Computed values

When V2O5 (I4/mmm) (on the lattice of Ta2O5) is calculated with r2SCAN, the net moment is 0.00 μB per atom.
We ran r2SCAN on Cu2FeMnO4 (C2/c, No. 15) and found that its net moment is 1.12 μB per atom.